Computed values

AuIn [P6_3/mmc] was studied in PET-OMAD-S (machine-learned potential), where its isotropic shear modulus μ (Hill approximation) equals 16.13 GPa, its aggregate Young's modulus Y (VRH) equals 45.42 GPa, its C11 equals 88.48 GPa, its C12 equals 77.19 GPa, its C13 equals 68.32 GPa and its C33 equals 153.2 GPa.
InN [F-43m] was studied in DFT (LDA), where its isotropic shear modulus μ (Hill approximation) equals 55.06 GPa, its aggregate Young's modulus Y (VRH) equals 146.8 GPa, its C11 equals 185.5 GPa, its C12 equals 127.5 GPa, its C44 equals 84.48 GPa and its Voigt-Reuss-Hill Poisson ratio ν_VRH equals 0.333.
GaVO4 [I-4] was studied in DFT (PBEsol), where its isotropic shear modulus μ (Hill approximation) equals 8.03 GPa, its aggregate Young's modulus Y (VRH) equals 18.48 GPa, its C11 equals 31.27 GPa, its C12 equals -15.96 GPa, its C13 equals 5.88 GPa and its C33 equals 36.43 GPa.
Ti6AlSn [P-6m2] (superlattice, 1/1 stacking) was studied in PET-MAD-S 1.6 (machine-learned potential), where its isotropic shear modulus μ (Hill approximation) equals 40.36 GPa, its aggregate Young's modulus Y (VRH) equals 107.7 GPa, its highest Γ-point phonon frequency of the simulation cell equals 278.4 cm-1, its Voigt-Reuss-Hill Poisson ratio ν_VRH equals 0.335, its polycrystalline longitudinal sound velocity equals 5.606 km s⁻¹ and its speed of sound (shear waves, polycrystal) equals 2.794 km s⁻¹.